Simulation summary

- K2TaNbO6 (P4/mmm), external pressure of 4 GPa: PET-MAD-S 1.6+D3(BJ) (machine-learned potential) mean atomic volume 12.4 Å³/atom
- ordered W0.5Mo0.5S2 (R3m): PBE+D3(BJ) average electron effective mass 0.59 m0
- Zn2SeTe (R3m), +1.5% biaxial strain in the (0001) plane: DFT-LDA energy difference ΔE with respect to the unstrained lattice 3.995 meV atom⁻¹, mean in-plane stress σ∥ (positive = tensile) 1.651 GPa
- anatase TiO2, uniaxial [110] strain of +2%, laterally clamped: GW (G0W0@PBEsol) calculated minimum direct band gap 3.955 eV [experimental value: unstrained TiO2 (anatase, I41/amd): smallest direct gap 3.5 eV]
- Ti2NbTa2C5 (C2/m), (100) in-plane biaxial strain of +1.5%: DFT (PBE) longest C–neighbour distance in the first coordination sphere 2.278 angstrom, strain perpendicular to the (100) plane -0.823 %
- ordered PbSe0.25Te0.75 (R-3m), uniaxial [11-20] strain of +3%: DFT (PBE) calculated minimum direct band gap 0.683 eV
- Au3Cd (Pm-3m), external pressure of 6 GPa: AM05 calculated bandgap 0.00 eV
- Cs2ZnF4 (I4/mmm), external pressure of 2 GPa: DFT (PBEsol) calculated minimum direct band gap 5.643 eV